Task: estimate the ωB97M-V//ωB97X-D3(BJ) result for the gas-phase dissociation HfCl2(NMe2)⁺ → HfCl2 + NMe2⁺ (remark: not checked against measurements; a ground state's spin is unsure; the ion is taken intact, though it has a lower isomer).
Answer: dissociation energy at 0 K 5.95 eV

Q: What does ωB97M-V//ωB97X-D3(BJ) give for the gas-phase dissociation FeF(CO)3⁺ → FeF(CO)2⁺ + CO (remark: not checked against measurements)?
A: The dissociation energy at 0 K is 0.80 eV.

Q: What does ωB97M-V//ωB97X-D3(BJ) give for the gas-phase dissociation TaCl3(OtBu)⁺ → TaCl3 + OtBu⁺ (rearranged) (remark: not checked against measurements; a ground state's spin is unsure; spin-contaminated)?
A: The dissociation energy at 0 K is 4.18 eV.

Task: estimate the ωB97M-V//ωB97X-D3(BJ) result for the gas-phase dissociation GaH3(PH3)⁻ (rearranged) → GaH3⁻ + PH3 (remark: not checked against measurements).
Answer: dissociation energy at 0 K 0.23 eV